Simulation summary

r2SCAN+rVV10 with HSE06 band edges run on BiSbTe3 (P2/m), interstitial Cl, an ordered alloy (remark: a lower state may be missing; this method missed its lab check) finished: highest stable charge = 1 e, lowest stable charge = -1 e
PBEsol run on AlNi (Pm-3m), atomic C_ads on the (110) face, (5 4 -1) vicinal slab (unreconstructed, steps ∥ [1-11], terrace width 10.5 Å), mid-terrace C, one C per 9.9 Å step length, bonds: 2×Ni (terrace), 2×Al (terrace) finished: height above the unrelaxed terrace = 0.44 Å, shortest C-Ni distance = 1.80 Å
r²SCAN run on amorphous In-Zn oxide (In:Zn = 5:1), O atom (bonded to 2 In and 2 Zn; 3.61 Å from the defect) at an O vacancy (charge +2; the missing O was bonded to 2 In and 1 Zn; nearest metals Zn at 2.3 Å, In at 2.5 Å, In at 2.9 Å, Zn at 3.2 Å and In at 3.2 Å) (remark: not checked against measurements; a learned potential made the glass; without the cell's charged background, about 0.2 eV higher per unit of positive charge; with the core hole its sign may differ) finished: initial-state O 1s binding-energy shift (relative to its element's mean in the defect-free film) = 0.33 eV, initial-state O 1s binding-energy shift (relative to the same atom without the defect) = 0.23 eV
HSE06-D3(BJ)//r2SCAN+rVV10 run on a-SiO2 (4.1 OH/nm²), reaction O-H* + O-Ga(NMe2)2* → (O)2Ga(NMe2)* + HNMe2 (later ligand exchange; following O-H* + Ga(NMe2)3 → O-Ga(NMe2)2* + HNMe2; the grafted Ga is bonded to one O and one OH of the surface), A_cell = 1.45 nm² (remark: r2SCAN+rVV10 missed its lab check on barriers; one patch of a glass that a learned potential made; the path ends above the lowest product, and the step's own rise may be far lower; the starting surface has a lower form) finished: overall barrier (largest rise from any state to a later one, desorption included) = 2.41 eV